- V₂InC (No. 194), (0001)-plane biaxial strain: +3%: SevenNet-l3i5 (machine-learned potential) strain-induced change in total energy 16.52 meV per atom, ⟨σ∥⟩ (tension positive) 6.259 GPa
- LiCdPO₄ (No. 82), (110)-plane biaxial strain: -1.6%: PBE strain-induced change in total energy 2.084 meV per atom, ⟨σ∥⟩ (tension positive) -1.318 GPa
- CdHgSTe (No. 156), +1% axial strain in the [0001] direction: PBE strain-induced change in total energy 0.489 meV per atom, uniaxial stress (tension positive) 0.562 GPa
- LaYCo₄P₄ (No. 12), (001) in-plane biaxial strain of +2%, no out-of-plane cell relaxation: PBE (remark: doubtful) strain-induced change in total energy 10.28 meV per atom
- As₂Se₃, 2D slab, uniaxial strain of +2.4% parallel to the shortest primitive vector: LDA strain-induced change in total energy 3.548 meV per atom, uniaxial membrane stress (negative in compression) 1.484 N/m
- ErNbO₄ (No. 119), (001)-plane biaxial strain: +3%: SevenNet-0 (machine-learned potential) strain-induced change in total energy 18.55 meV per atom, ⟨σ∥⟩ (tension positive) 6.548 GPa
- Ba2PbSn3O9 (P4/mmm), +2% uniaxial strain along [100]: MACE-MPA-0 (machine-learned potential) strain-induced change in total energy 3.421 meV per atom, uniaxial stress (tension positive) 3.707 GPa
- zinc-blende HfN, (110)-plane biaxial strain: +2%: PET-MAD-S 1.6 (machine-learned potential) strain-induced change in total energy 11.30 meV per atom, ⟨σ∥⟩ (tension positive) 5.957 GPa
- Mo₄Cr₂CN₅ (No. 156), (0001)-plane biaxial strain: -1.2%: SevenNet-0 (machine-learned potential) strain-induced change in total energy 3.328 meV per atom, ⟨σ∥⟩ (tension positive) -4.928 GPa
- hcp Fe (No. 194), (10-10)-plane biaxial strain: +0.75%: SevenNet-0 (machine-learned potential) strain-induced change in total energy 0.690 meV per atom, ⟨σ∥⟩ (tension positive) 1.308 GPa
- Mg₃ScGaO₆ (No. 160), [1-100], [0001] shear strain component = +2.25%: PET-OMat-S (machine-learned potential) strain-induced change in total energy 1.148 meV per atom, stress in shear 1.353 GPa
- monoclinic InGaO3 (C2/m), -3% biaxial strain in the (001) plane: PET-OMat-S+D3(BJ) (machine-learned potential) strain-induced change in total energy 18.79 meV per atom, ⟨σ∥⟩ (tension positive) -7.668 GPa
- β-Ge₃N₄, -1.6% axial strain in the [0001] direction: PBE strain-induced change in total energy 3.709 meV per atom, uniaxial stress (tension positive) -5.888 GPa
- Pb3Zr2TiO9 (Pm), +0.8% biaxial strain in the (010) plane: r2SCAN strain-induced change in total energy 0.950 meV per atom, ⟨σ∥⟩ (tension positive) 1.583 GPa
- ordered Hf₀.₅Zr₀.₅O₂ (No. 7), +1% axial strain in the [100] direction: MACE-MPA-0+D3(BJ) (machine-learned potential) strain-induced change in total energy 0.743 meV per atom, uniaxial stress (tension positive) 2.062 GPa
- Sc₄InGaN₆ (No. 12), (001)-plane biaxial strain: -1.5%: PET-OMat-S+D3(BJ) (machine-learned potential) strain-induced change in total energy 5.908 meV per atom, ⟨σ∥⟩ (tension positive) -5.892 GPa
- MgGeO₃ (No. 12), (001)-plane biaxial strain: -1%: PBEsol strain-induced change in total energy 2.174 meV per atom, ⟨σ∥⟩ (tension positive) -2.859 GPa
- PdNi₃Si₄ (No. 6), (001)-plane biaxial strain: -3%: PET-OMat-S (machine-learned potential) strain-induced change in total energy 17.87 meV per atom, ⟨σ∥⟩ (tension positive) -7.360 GPa
- Ni₄AgCuSn₂ (No. 123), (100)-plane biaxial strain: -2%: SevenNet-l3i5 (machine-learned potential) strain-induced change in total energy 6.472 meV per atom, ⟨σ∥⟩ (tension positive) -3.832 GPa
- TaMoTe₄, 2D slab, biaxial strain ε∥ = +2%: PET-MAD-S 1.6 (machine-learned potential) strain-induced change in total energy 8.197 meV per atom, avg. in-plane σ2D (tension > 0) 1.691 N/m
- SnSi4 (Cm), +1% biaxial strain in the (010) plane, other dimensions held: GFN1-xTB (tight binding) strain-induced change in total energy 2.817 meV per atom, ⟨σ∥⟩ (tension positive) 1.863 GPa
- Sc₂InN₃ (No. 71), [100], [010] shear strain component = +6.75%: PBEsol strain-induced change in total energy 24.71 meV per atom, stress in shear 10.03 GPa
- In₃GaAl₂Sb₆ (No. 156), (11-20) in-plane biaxial strain of -1.5%, no out-of-plane cell relaxation: PBEsol strain-induced change in total energy 5.912 meV per atom, ⟨σ∥⟩ (tension positive) -1.805 GPa
- PbCdSeTe (No. 160), -0.8% axial strain in the [0001] direction: PET-OMat-S (machine-learned potential) strain-induced change in total energy 0.241 meV per atom, uniaxial stress (tension positive) -0.368 GPa
- S (No. 152), (0001)-plane biaxial strain: +2.25%: PET-OMAD-S+D3(BJ) (machine-learned potential) (remark: doubtful: it relaxed to a cell whose proportions differ from the given one's by over 8%) strain-induced change in total energy 1.749 meV per atom, ⟨σ∥⟩ (tension positive) 0.452 GPa
- ordered W₀.₇₅Mo₀.₂₅O₃ (No. 25), (001) in-plane biaxial strain of -4.5%, no out-of-plane cell relaxation: PET-OMat-S (machine-learned potential) strain-induced change in total energy 102.4 meV per atom, ⟨σ∥⟩ (tension positive) -27.11 GPa
- Li9Ge4 (P63/mmc), +3.38% shear strain between [1-100] and [11-20]: PET-OMAD-S (machine-learned potential) strain-induced change in total energy 1.095 meV per atom, stress in shear 0.682 GPa
- BaFe2S4 (I4/m), -1.5% uniaxial strain along [001], other dimensions held: MACE-MPA-0 (machine-learned potential) strain-induced change in total energy 1.667 meV per atom, uniaxial stress (tension positive) -1.789 GPa
- ZnLa2O4 (I4/mmm), +1.12% shear strain between [110] and [001]: PBEsol strain-induced change in total energy 0.260 meV per atom, stress in shear 0.570 GPa
- Sr₂ZrRuO₆ (No. 87), (001)-plane biaxial strain: +4.5%: MACE-MPA-0 (machine-learned potential) strain-induced change in total energy 41.74 meV per atom, ⟨σ∥⟩ (tension positive) 10.52 GPa
- HfPtS₄ (No. 10), (001)-plane biaxial strain: -0.8%: PBE0+D3(BJ) (remark: doubtful: it includes the strain energy of another functional's geometry) strain-induced change in total energy -0.131 meV per atom
- Na₃PS₄ (No. 217), +4.5% axial strain in the [111] direction: optB88-vdW strain-induced change in total energy -0.596 meV per atom, uniaxial stress (tension positive) 0.191 GPa